Computed values

HSE06 run on trigonal BGaNP [No. 156] finished: DOS within ~0.2 eV of EF = 0.063 states/eV per atom
r²SCAN run on B2 AlTi [No. 221] finished: DOS within ~0.2 eV of EF = 0.957 states/eV per atom, mean carrier speed at the Fermi energy = 3.143 10⁵ m/s
HISS run on orthorhombic ordered TiRh2Si0.5Ge0.5 [No. 65], +1.5% biaxial strain in the (001) plane finished: DOS within ~0.2 eV of EF = 0.095 states/eV per atom, strain energy = 10.40 meV per atom, average in-plane stress (tensile positive) = 8.039 GPa
N12 run on tetragonal AgO2RbZn [No. 107] finished: DOS within ~0.2 eV of EF = 0.095 states/eV per atom, modulus of rigidity (Hill average) = 8.99 GPa, E_Hill = 24.99 GPa, elastic modulus C11 = 60.19 GPa, elastic modulus C12 = 30.60 GPa, elastic modulus C13 = 16.36 GPa
r2SCAN+rVV10 run on RuPd5 [P-62m], +3% uniaxial strain along [11-20], other dimensions held finished: DOS within ~0.2 eV of EF = 1.884 states/eV per atom, strain energy = 11.64 meV per atom, σ_uniaxial (tensile > 0) = 8.148 GPa
r²SCAN run on VCo5 [Cmmm] (remark: doubtful) finished: DOS within ~0.2 eV of EF = 0.789 states/eV per atom, spin polarisation of the electronic states near the Fermi level = -64.04 %, largest local spin magnetic moment μ_spin = 1.794 μ_B
HSEsol run on Ta4WMo [P4/mmm] finished: DOS within ~0.2 eV of EF = 0.764 states/eV per atom
mBEEF run on W2C [Pnnm] finished: DOS within ~0.2 eV of EF = 0.476 states/eV per atom
HSE06 run on tetragonal CaCrMnP2 [No. 119] (remark: doubtful: it relaxed to a cell whose proportions differ from the given one's by over 8%) finished: DOS within ~0.2 eV of EF = 0.338 states/eV per atom, spin polarisation of the electronic states near the Fermi level = 18.78 %, modulus of rigidity (Hill average) = 26.38 GPa, E_Hill = 64.23 GPa, elastic modulus C11 = 133.8 GPa, elastic modulus C12 = 13.39 GPa
PBEsol run on cubic Laves phase Cr2Ta, +2% uniaxial strain along [111], other dimensions held finished: DOS within ~0.2 eV of EF = 1.020 states/eV per atom, strain energy = 6.184 meV per atom, σ_uniaxial (tensile > 0) = 7.309 GPa
WC run on BaAuZnGe2 [I4mm] finished: DOS within ~0.2 eV of EF = 0.340 states/eV per atom
rMS-RPBEl run on tetragonal AuBaGa2Zn [No. 119] finished: DOS within ~0.2 eV of EF = 0.582 states/eV per atom